First-principles data

* Ti$_{5}$Ga$_{3}$ (I4/mcm): r2SCAN meta-GGA partial DOS of Ti 3d states at E$_{F}$ per eV and Ti atom 0.62, partial DOS of Ga 4s states at E$_{F}$ per eV and Ga atom 0.007, partial DOS of Ga 4p states at E$_{F}$ per eV and Ga atom 0.13
* Sc4Ag3Au2 (P-3m1): r2SCAN meta-GGA partial DOS of Sc 3d states at E$_{F}$ per eV and Sc atom 1.09, partial DOS of Ag 4d states at E$_{F}$ per eV and Ag atom 0.066, partial DOS of Au 5d states at E$_{F}$ per eV and Au atom 0.058
* CaAgSn$_{3}$ (Cmmm): r2SCAN meta-GGA partial DOS of Ca 3d states at E$_{F}$ per eV and Ca atom 0.28, partial DOS of Ag 4d states at E$_{F}$ per eV and Ag atom 0.054, partial DOS of Sn 5s states at E$_{F}$ per eV and Sn atom 0.063, partial DOS of Sn 5p states at E$_{F}$ per eV and Sn atom 0.29
* Ca$_{3}$Zn$_{2}$In$_{9}$ (Immm): r2SCAN meta-GGA partial DOS of Ca 3d states at E$_{F}$ per eV and Ca atom 0.33, partial DOS of Zn 3d states at E$_{F}$ per eV and Zn atom 0.009, partial DOS of In 5s states at E$_{F}$ per eV and In atom 0.088, partial DOS of In 5p states at E$_{F}$ per eV and In atom 0.27